r2SCAN run on Hf₂Pa₂ThP₅ (R3m) finished: magnetic moment per atom = 0.00 μ_B/atom
r²SCAN+rVV10 run on PtPdI₄ (P-1) finished: magnetic moment per atom = 0.00 μ_B/atom
optB86b-vdW run on Au₄HgPbS₄ (C2) finished: magnetic moment per atom = 0.00 μ_B/atom
PBE run on VO2(B) (C2/m) finished: magnetic moment per atom = 0.33 μ_B/atom